First-principles data

[PET-OMat-S (machine-learned potential)] germanium (Ge), (111)-oriented surface, 9.8 Å film, hydrogen-capped: surface energy relative to the bulk and H2 molecules = 0.217 J/m²
[PBE] GaAl2La3O9 (space group P-3m1), neutral lanthanum vacancy (site 1 of 2), 45-atom cell (remark: doubtful): net spin moment of the cell = 0.244 μB, largest spin moment on one atom = 0.018 μB